At the rev-vdW-DF2 level, the reaction HfH(NH2)F* → HfHF* + NH2* on Hf/N-terminated HfN(100) (remark: this method missed its lab check) shows a forward barrier Ea,fwd, referenced to the adsorbed reactant of 1.21 eV. According to r2SCAN+rVV10//rev-vdW-DF2, the reaction Ni(CH2CHCH2)2* → Ni(CH2CHCH2)* + CH2CHCH2* on Ni-terminated δ-Ni2Si(100) (axes b < a < c) precovered with 7.6 H per nm² (surface cell area 1.05 nm²) (remark: the same calculation in rev-vdW-DF2 missed its lab check on clean surfaces' barriers) has a forward barrier Ea,fwd, referenced to the adsorbed reactant of 0.06 eV and an ETS − E(gas-phase reactant) of -2.54 eV. According to r2SCAN+rVV10//rev-vdW-DF2, the reaction Ir(EtCp)(chd)* → Ir(cyclo[CH2CHCHCHCHCH])(EtCp)* + H* on Ir(211) precovered with 7.7 O per nm² (1.82 nm² cell, chd: 1,3-cyclohexadiene) (remark: the same calculation in rev-vdW-DF2 missed its lab check on clean surfaces' barriers; an adsorbate's ring lies on the surface, and has nearly left its metal; a lower path may have been missed) has a forward barrier Ea,fwd, referenced to the adsorbed reactant of 0.13 eV. According to optB88-vdW//rev-vdW-DF2, the cleavage of CH3CH* into CH2CH* and H* on the Al/Cu-terminated (101) surface of θ-phase CuAl2 (remark: the same calculation in rev-vdW-DF2 missed its lab check) has a forward barrier Ea,fwd, referenced to the adsorbed reactant of 1.12 eV. At the optB88-vdW//rev-vdW-DF2 level, the reaction Ru(acac)3* → Ru(CH3C(O)CHC(CH2)O)(acac)2* + H* on Ru(0001) precovered with 3.1 C2H5 per nm² (1.59 nm² cell, acac: acetylacetonate) (remark: the same calculation in rev-vdW-DF2 missed its lab check on clean surfaces' barriers) shows a forward barrier Ea,fwd, referenced to the adsorbed reactant of 0.53 eV and a ΔEa,app (covered − clean), with gas-phase reference states of 0.54 eV. According to optB88-vdW//rev-vdW-DF2, the reaction CH2NH* → CH2N* + H* on Al/Ru-terminated RuAl(110) (remark: the same calculation in rev-vdW-DF2 missed its lab check) has a forward barrier Ea,fwd, referenced to the adsorbed reactant of 0.61 eV and an ETS − E(gas-phase reactant) of -1.20 eV. At the RPBE//rev-vdW-DF2 level, the reaction Mo(CO)6* → Mo(CO)5* + CO* on Si-terminated tetragonal MoSi2(112) precovered with 4.8 H per nm² (1.65 nm² cell) (remark: the reactant is unbound in this method, so this means little) shows a forward barrier Ea,fwd, referenced to the adsorbed reactant of 1.55 eV. According to r2SCAN+rVV10//rev-vdW-DF2, SiHCl3* dissociation to SiCl3* and H* on the Ni/Si-terminated NiSi(111) surface at a preadsorbed CO coverage of 8.6 nm⁻² (surface cell area 1.16 nm²) (remark: the same calculation in rev-vdW-DF2 missed its lab check on clean surfaces' barriers; the surface itself rearranges) has a forward barrier Ea,fwd, referenced to the adsorbed reactant of 1.96 eV, an ETS − E(gas-phase reactant) of 1.54 eV and a ΔEa,app (covered − clean), with gas-phase reference states of 1.69 eV. According to RPBE//rev-vdW-DF2, the reaction Ir(acac)(CO)* → Ir(CO)* + acac* on Si-terminated IrSi(011) (axes b < a < c) (acac: acetylacetonate) (remark: DFT didn't follow the whole path; the top lies below the separated reactants or products) has a forward barrier Ea,fwd, referenced to the adsorbed reactant of 0.00 eV. According to optB88-vdW//rev-vdW-DF2, the reaction Rh(acac)(cod)* → Rh(cyclo[CH2CH2CHCHCH2CHCHCH])(acac)* + H* on Rh(111) precovered with 4.5 C2H5 per nm² (1.57 nm² cell, acac: acetylacetonate, cod: 1,5-cyclooctadiene) (remark: the same calculation in rev-vdW-DF2 missed its lab check on clean surfaces' barriers) has a forward barrier Ea,fwd, referenced to the adsorbed reactant of 0.97 eV. At the optB88-vdW//rev-vdW-DF2 level, the fragmentation of adsorbed CH3NC(CH3)NCH2 into CH3CNCH3 and CH2N adspecies on Al-terminated Ni2Al3(10-11) (remark: the same calculation in rev-vdW-DF2 missed its lab check; a much lower path may exist) shows a forward barrier Ea,fwd, referenced to the adsorbed reactant of 1.29 eV and an ETS − E(gas-phase reactant) of -2.88 eV. According to RPBE//rev-vdW-DF2, the reaction AlH3(N(CH3)3)* → AlH3* + N(CH3)3* on Mo(110) precovered with 2.9 (CH3)3CN per nm² (surface cell area 1.75 nm²) (remark: it may split as it lands; only an estimate, as no saddle converged) has a forward barrier Ea,fwd, referenced to the adsorbed reactant of 0.86 eV. At the RPBE//rev-vdW-DF2 level, the surface reaction CHCNH_ads → CCNH_ads + H_ads on single-crystal Pt(111) shows a forward barrier Ea,fwd, referenced to the adsorbed reactant of 0.92 eV. At the RPBE//rev-vdW-DF2 level, the reaction Al(C2H5)2(EtCp)* → Al(C2H5)2* + (EtCp)* on Al/Ir-terminated IrAl(110) (remark: an adsorbate's ring lies on the surface, and has nearly left its metal) shows a forward barrier Ea,fwd, referenced to the adsorbed reactant of 0.67 eV. According to r2SCAN+rVV10//rev-vdW-DF2, the fragmentation of adsorbed CH3NH into CH3 and NH adspecies on Al-terminated NiAl(100) (remark: the same calculation in rev-vdW-DF2 missed its lab check) has a forward barrier Ea,fwd, referenced to the adsorbed reactant of 2.31 eV. At the rev-vdW-DF2 level, SiHF2* → SiHF* + F* on Co/Si-terminated CoSi2(110) (remark: this method missed its lab check) shows a forward barrier Ea,fwd, referenced to the adsorbed reactant of 0.65 eV. According to RPBE//rev-vdW-DF2, the surface reaction SiH(CH3)3_ads → Si(CH3)3_ads + H_ads on single-crystal Ni(111) (remark: the path may rise further; it probably has a faster way to split; only an estimate, as no saddle converged; the reactant is unbound in this method, so this means little) has a forward barrier Ea,fwd, referenced to the adsorbed reactant of 0.44 eV. According to r2SCAN+rVV10//rev-vdW-DF2, the aluminum–F bond-breaking step Al(N(CH3)2)F* → Al(N(CH3)2)* + F* on the Al-terminated D023 ZrAl3(110) slab (remark: the same calculation in rev-vdW-DF2 missed its lab check) has a forward barrier Ea,fwd, referenced to the adsorbed reactant of 0.81 eV. According to r2SCAN+rVV10//rev-vdW-DF2, the reaction SiF4* → SiF3* + F* on Si/Ti-terminated C54-TiSi2(131) (axes a < b < c) (remark: the same calculation in rev-vdW-DF2 missed its lab check; DFT didn't follow the whole path) has a forward barrier Ea,fwd, referenced to the adsorbed reactant of 0.20 eV and an ETS − E(gas-phase reactant) of -0.45 eV. At the r2SCAN+rVV10//rev-vdW-DF2 level, the reaction Ti(CH3)Cl* → TiCl* + CH3* on Al-terminated Al3Ti(110) precovered with 5.7 Al(CH3) per nm² (1.4 nm² cell) (remark: the same calculation in rev-vdW-DF2 missed its lab check on clean surfaces' barriers; the layer has a lower arrangement that the search missed; the saddle has no imaginary mode on a rigid slab; the search may have missed a lower arrangement of the layer) shows a forward barrier Ea,fwd, referenced to the adsorbed reactant of 0.74 eV and a ΔEa,app (covered − clean), with gas-phase reference states of 0.00 eV. According to RPBE//rev-vdW-DF2, the reaction Ti(C2H5)CpCl2* → TiCpCl2* + C2H5* on Al-terminated γ-TiAl(110) (remark: may include the slab's own magnetism; the program warned about an electronic state) has a forward barrier Ea,fwd, referenced to the adsorbed reactant of 0.58 eV. At the r2SCAN+rVV10//rev-vdW-DF2 level, the reaction Co(acac)2* → Co(CH3C(O)CHC(CH2)O)(acac)* + H* on Al/Co-terminated CoAl(110) (acac: acetylacetonate) (remark: the same calculation in rev-vdW-DF2 missed its lab check; the energy of spin polarization is rev-vdW-DF2's; the program warned about an electronic state; may be bound too weakly, as this method favours another spin; the slab's lower magnetic state isn't used) shows a forward barrier Ea,fwd, referenced to the adsorbed reactant of 0.56 eV.